First-principles data

crystal	space group	system	theory	remark	result
Cu3VO6	Cmc2_1, no. 36	-	HSE06 hybrid DFT	-	electronic part of the relative permittivity (εel) 4.81; refractive index n 2.19; optical birefringence 0.497; reflectivity below the band gap 0.140; electronic polarisability 16.6 Å³ per formula unit
In2Se5	I4/m, no. 87	temperature: 600 K	r²SCAN+rVV10	-	a-axis lattice thermal conductivity 1.1 W/m·K; κ_lat (b axis) 1.1 W/m·K; lattice thermal conductivity along [001] 1.4 W/m·K
Zn5In2S8	I-4m2, no. 119	temperature: 600 K	r2SCAN meta-GGA	-	phonon frequency at 50% of cumulative κ_lat (grain size 100 nm) 49 1/cm; phonon frequency at 90% of cumulative κ_lat (grain size 100 nm) 84 1/cm
K6Pb2O5	P-1, no. 2	temperature: 300 K	r2SCAN meta-GGA	-	κL along a in a single 100 nm grain 0.72 W/m·K; phonon thermal conductivity in the b direction inside one 100 nm grain 0.85 W/m·K; lattice thermal conductivity along the c axis within a single 100 nm grain 0.83 W/m·K
C54 TiGe2	Fddd	-	r2SCAN meta-GGA	-	average linear thermal expansion coefficient at 1000 K 13.5 ppm/°C
4H-SiC	P63mc	holes	PBEsol on HSE06 bands + spin-orbit coupling	-	conductivity effective mass m*a (300 K) 1.2 m0; m*_cond (∥ c, 300 K) 1.4 m0
NdBi2O4Cl	P4/mmm	-	r2SCAN meta-GGA	4f levels left out	hull distance 0.0 meV per atom; density 7.85 g/cm³; DFT+SOC formation energy -2.076 eV atom⁻¹
CeH2CP2O6	C2/m, no. 12	temperature: 300 K	r²SCAN+U	-	size of cubic forces relative to harmonic forces in per cent for classical thermal motion 14; percentage contribution of four-phonon processes to the scattering of heat-carrying phonons 10; tunnelling contribution as a percentage of thermal conductivity 8